Sc2Mg2Ni3 in R-3m, rhombohedral
functional: r2SCAN
principal component of the electric field gradient at the scandium site: 3.40 ×10²¹ V/m²
η of the EFG at Sc: 0.00
magnitude of e²qQ/h at the Sc site: 18.1 MHz
highest nuclear quadrupole resonance frequency of scandium: 3.88 MHz
principal component of the electric field gradient at the magnesium site: -1.44 ×10²¹ V/m²
η of the EFG at Mg: 0.00

lutetium cobalt oxide perovskite
functional: r2SCAN+U
magnitude of e²qQ/h at the Co site: 17.0 MHz
highest nuclear quadrupole resonance frequency of cobalt: 3.25 MHz

Sr2LaInO in P4/mmm, tetragonal
functional: r2SCAN+rVV10
volume per atom: 26.9 Å³ per atom

YRh4Ge6 in I-42m, tetragonal
functional: r2SCAN
Y 4d PDOS at E_F (states/eV/Y atom): 0.29
Rh 4d PDOS at E_F (states/eV/Rh atom): 0.34
Ge 4s PDOS at E_F (states/eV/Ge atom): 0.031
Ge 4p PDOS at E_F (states/eV/Ge atom): 0.23

LaMg2Al9 in R-3m, rhombohedral
functional: r2SCAN
volume per atom: 19.2 Å³ per atom

NpHf2Se6 in C2/m
functional: r2SCAN+rVV10
6d orbital population per Np atom (occupied states): 2.3
5f orbital population per Np atom (occupied states): 4.0
DOS-weighted average of E − E_VBM over occupied Np 5f states: -0.69 eV
5d orbital population per Hf atom (occupied states): 2.6
4p orbital population per Se atom (occupied states): 4.4
DOS-weighted average of E − E_VBM over occupied Se 4p states: -2.10 eV

LaScNiP2 in P63mc, hexagonal
functional: r2SCAN
enthalpy of formation: -1.49 eV atom⁻¹

LiLaAmSbO6 in P-1, triclinic
functional: r2SCAN
effective electron mass m*_e (∥ [10−1]): 4.4 m_e
effective mass of electrons at an angle of 21° to [101]: 6.0 m_e
electron effective mass m_e* (2° off the b-axis): 12 m_e

Na2AuF6 in P21/c, monoclinic
functional: r2SCAN
enthalpy of formation: -1.97 eV atom⁻¹

Sc3Zr3RuTe2 in P-62m, hexagonal
functional: r2SCAN
wavelength of the dip in reflectivity: 480 nm
reflectivity at the bottom of the spectral dip: 41 %

RhI2Cl in C2/m, monoclinic
functional: r2SCAN+rVV10
hole effective mass along b: 1.6 m_e
hole band mass in a direction inclined at 12° to [001]: 2.4 m_e
hole effective mass at 12° from the normal to the bc plane: 3.1 m_e

Ag3Mn(PO4)2 in P-1
functional: r2SCAN+U shifted to the HSE06 gap
calculated absorption onset relative to the band gap: 0.05 eV
energy at which direct absorption first reaches 10 per micrometre: 2.91 eV
direct absorption coefficient at 589 nm: 0.00 per μm
ideal solar cell efficiency for a 0.5 μm thick absorber with direct absorption only: 8.0 %

Yb3Pt2Ga9 in Immm, orthorhombic
functional: r2SCAN
shear modulus: 56.3 GPa
elastic modulus: 140 GPa
lateral contraction ratio ν: 0.24
density: 10.2 g/cm^3
B: 90.2 GPa
universal elastic anisotropy (A_U): 0.23

Sc3CrB7 in Cmcm
functional: r2SCAN
incompressibility: 192 GPa

Mg2RhSi2 in C2/m, monoclinic
functional: r2SCAN
C11: 174 GPa
C12: 64.0 GPa
C13: 73.4 GPa
C22: 172 GPa
C23: 70.5 GPa
C33: 164 GPa

Au5Si2Bi2 in P-1, triclinic
functional: r2SCAN
interband ε_2 at 0.5 eV: 59
interband ε_2 at 0.75 eV: 47
interband ε_2 at 1 eV: 44
interband ε_2 at 1.25 eV: 42
interband ε_2 at 1.5 eV: 37
interband ε_2 at 2 eV: 25